Simulation summary

triclinic C₁₅H₁₂F₃N₃ in P1̄, No. 2
functional: r²SCAN+rVV10
2p-projected electron count per F site in the occupied bands: 5.1
occupied F 2p band center relative to the valence band maximum: -6.82 eV

cubic SnTe₃O₈ in Ia3̄, No. 206
functional: r2SCAN meta-GGA
average Bader volume of Sn: 9.7 Å^3
average Bader volume of Te: 17.7 Å^3
average Bader volume of O: 14.4 Å^3

orthorhombic La₅AgTe₄ in Immm, No. 71
functional: r²SCAN+rVV10
unscreened free-carrier plasma energy ħω_p: 2.25 eV
smallest eigenvalue of the unscreened plasma frequency tensor: 1.48 eV
lowest-energy plasmon: 10.66 eV
α_s (opaque sample): 54 %
T_lum (film thickness 10 nm): 67 %
spectral width of the hyperbolic regime: 0.00 eV

hexagonal IrCuGa in P6̄m2, No. 187
functional: r2SCAN meta-GGA
interband contribution to ε_2 at 3 eV: 8.0
interband contribution to ε_2 at 5 eV: 8.7

hexagonal LaAuSi in P6̄m2, No. 187
functional: r2SCAN meta-GGA
reflectance trough wavelength: 610 nm
dip reflectance: 35 %

C8H7BaNO5 in P-1
functional: r²SCAN+rVV10 shifted to the HSE06 gap
refractive index for 589 nm light polarised at an angle of 19° to the a-axis: 1.57
principal refractive index at 589 nm (45° from b): 1.95
589 nm refractive index for polarization 36° off the c-axis: 1.99

monoclinic ZrTiS₄ in C2/m, No. 12
functional: r²SCAN+rVV10
second-order elastic constant C44: 51.4 GPa
second-order elastic constant C55: 33.9 GPa
second-order elastic constant C66: 19.2 GPa
second-order elastic constant C15: -9.9 GPa
second-order elastic constant C25: -6.8 GPa
second-order elastic constant C35: -37.9 GPa

triclinic Fe₃TiV₂(PO₄)₆ in P1, No. 1
functional: r²SCAN+U
3d-projected electron count per Fe site in the occupied bands: 5.6
occupied Fe 3d band center relative to the valence band maximum: -7.53 eV
3d-projected electron count per Ti site in the occupied bands: 1.9
occupied Ti 3d band center relative to the valence band maximum: -6.03 eV
3d-projected electron count per V site in the occupied bands: 3.2
occupied V 3d band center relative to the valence band maximum: -2.03 eV

monoclinic selenium(I) bromide in P2₁/c, No. 14
functional: r²SCAN+rVV10
formation enthalpy: -0.1 eV per atom

Hf2AuP in R-3m
functional: r2SCAN meta-GGA
ρλ figure of merit along the worst transport axis: 27.6 ×10⁻¹⁶ Ω m²

orthorhombic SrLaCuS₃ in Pnma, No. 62
functional: r2SCAN meta-GGA
conduction-band effective mass: 0.98 m_e

hexagonal Y₁₀RhAl₃ in P6₃/mmc, No. 194
functional: r2SCAN meta-GGA
remark: metallic, and in good metals electrons carry most of the heat
B/G: 2.30
longitudinal sound velocity: 4.32 km s⁻¹
transverse sound velocity: 2.27 km s⁻¹
mean acoustic wave velocity: 2.54 km s⁻¹
Debye temperature: 250 K
κ_L,min: 0.54 W/mK